Simulation summary

Compound & Space group & Method & Result \\
\hline
tetragonal Ce3Ra4O10 & I4/mmm & r2SCAN & closest Ce–O contact distance 2.23 angstrom; closest Ra–O contact distance 2.67 angstrom \\
orthorhombic MnNaFr2As2 & Ibam & r²SCAN+rVV10 & magnetic polarization J 0.24 T; Fermi-level spin polarization 100 % \\
EuPO4 & P21/c & r2SCAN & elastic stiffness C11 243 GPa; elastic stiffness C12 64.2 GPa; elastic stiffness C13 69.7 GPa; elastic stiffness C22 222 GPa; elastic stiffness C23 70.3 GPa; elastic stiffness C33 191 GPa \\
orthorhombic AlAu2Mg3 & Ibam & r2SCAN & average partial charge on magnesium by Bader partitioning 1.54 e; average partial charge on gold by Bader partitioning -3.05 e; average partial charge on aluminum by Bader partitioning 1.47 e \\